Computed values

Compound & Case & Theory & Remark & Result \\
\hline
clean (-111) face of ZrO2 in the monoclinic phase & Ge atom (in Cl3Ge; bonded to 3 Cl, and to O of the surface) of reacted GeCl4 (split into Cl3Ge (on O and Zr) and Cl (on Zr)), adsorption density 0.75 nm⁻² & PBEsol ΔSCF on r2SCAN+rVV10 geometries & not checked against measurements; a 3p hole stands in for the 3d one; other products may be lower & core-level Ge 3d5/2 binding-energy shift (relative to Ge bonded to 4 Cl in gaseous GeCl4) -1.39 eV \\
clean GaN(10-10) & Ge atom (in GeH3; bonded to 3 H, and to N of the surface) of reacted GeH4 (split into GeH3 (on N) and H (on Ga)), adsorption density 1.01 nm⁻² & r2SCAN ΔSCF on r2SCAN+rVV10 geometries & not checked against measurements; a 3p hole stands in for the 3d one; other products may be lower & core-level Ge 3d5/2 binding-energy shift (relative to Ge bonded to 4 H in gaseous GeH4) -0.82 eV; initial-state part of the Ge 3d5/2 shift (relative to Ge bonded to 4 H in gaseous GeH4) 1.28 eV; final-state (screening) part of the Ge 3d5/2 shift (relative to Ge bonded to 4 H in gaseous GeH4) -2.10 eV \\